Simulation summary

La2Cu3 in Cmcm, #63
functional: r²SCAN
plasma frequency: 3.51 eV
rms Fermi velocity: 3.86 ×10⁵ m/s
resistivity times mean free path: 16.6 ×10⁻¹⁶ Ω m²
lowest plasma frequency: 2.78 eV
highest plasma frequency: 4.37 eV
resistivity times mean free path along best axis: 11.3 ×10⁻¹⁶ Ω m²